First-principles data

According to r2SCAN meta-GGA, ScCuSi2 (Cmcm) has an average net Bader charge per Sc atom of 1.54 e, an average net Bader charge per Cu atom of -0.28 e and an average net Bader charge per Si atom of -0.63 e.
According to r2SCAN meta-GGA, Ba2O(SO4) (#12) has an average net Bader charge per Ba atom of 1.59 e, an average net Bader charge per S atom of 4.05 e and an average net Bader charge per O atom of -1.44 e.
According to r²SCAN+rVV10, SrCa2Sn3Te6 (#12) has an average net Bader charge per Sr atom of 1.44 e, an average net Bader charge per Ca atom of 1.46 e, an average net Bader charge per Sn atom of 0.79 e and an average net Bader charge per Te atom of -1.12 e.
According to r2SCAN meta-GGA, Y4ZnGa3 (#123) has an average net Bader charge per Y atom of 1.45 e, an average net Bader charge per Zn atom of -1.22 e and an average net Bader charge per Ga atom of -1.53 e.
At the r2SCAN meta-GGA level, Ba2CdSi2O7 (P-421m) shows an average net Bader charge per Ba atom of 1.65 e, an average net Bader charge per Cd atom of 1.31 e, an average net Bader charge per Si atom of 3.30 e and an average net Bader charge per O atom of -1.60 e.
According to r²SCAN+rVV10, C13H23ClO (#4) has an average net Bader charge per C atom of 0.06 e, an average net Bader charge per H atom of 0.03 e, an average net Bader charge per O atom of -1.14 e and an average net Bader charge per Cl atom of -0.36 e.
According to r²SCAN+rVV10, CuAs10 (#2) has an average net Bader charge per Cu atom of 0.22 e and an average net Bader charge per As atom of -0.02 e.
At the r2SCAN meta-GGA level, AgPdF6 (#2) shows an average net Bader charge per Ag atom of 1.36 e, an average net Bader charge per Pd atom of 1.90 e and an average net Bader charge per F atom of -0.54 e.
At the r2SCAN meta-GGA level, LuPaO4 (#123) shows an average net Bader charge per Lu atom of 2.26 e, an average net Bader charge per Pa atom of 2.98 e and an average net Bader charge per O atom of -1.31 e.
At the r2SCAN meta-GGA level, CsNi(SCN)3 (#14) shows an average net Bader charge per Cs atom of 0.88 e, an average net Bader charge per Ni atom of 1.17 e, an average net Bader charge per C atom of 0.56 e, an average net Bader charge per N atom of -1.41 e and an average net Bader charge per S atom of 0.16 e.
According to r2SCAN meta-GGA, ZnInGa (#216) has an average net Bader charge per Zn atom of -0.20 e, an average net Bader charge per In atom of 0.24 e and an average net Bader charge per Ga atom of -0.04 e.
At the r²SCAN+rVV10 level, C12H14N2O3S (#2) shows an average net Bader charge per C atom of 0.37 e, an average net Bader charge per H atom of 0.13 e, an average net Bader charge per O atom of -1.20 e, an average net Bader charge per N atom of -1.30 e and an average net Bader charge per S atom of -0.04 e.
At the r²SCAN+rVV10 level, CaGd2Po4 (#10) shows an average net Bader charge per Ca atom of 1.44 e, an average net Bader charge per Gd atom of 1.68 e and an average net Bader charge per Po atom of -1.20 e.
According to r²SCAN+rVV10, AlSb2Se2Cl4 (#2) has an average net Bader charge per Al atom of 2.46 e, an average net Bader charge per Sb atom of 0.95 e, an average net Bader charge per Se atom of -0.57 e and an average net Bader charge per Cl atom of -0.81 e.
According to r2SCAN meta-GGA, YZr2Co2 (#139) has an average net Bader charge per Y atom of 1.56 e, an average net Bader charge per Zr atom of 1.00 e and an average net Bader charge per Co atom of -1.78 e.
According to r2SCAN meta-GGA, La3Mg3Pt2In (P-62m) has an average net Bader charge per La atom of 1.34 e, an average net Bader charge per Mg atom of 1.33 e, an average net Bader charge per Pt atom of -2.55 e and an average net Bader charge per In atom of -2.91 e.